LDA gives ordered LiBr0.5Cl0.5 [P4/mmm] (remark: doubtful) an electron effective mass m* of 0.39 m₀.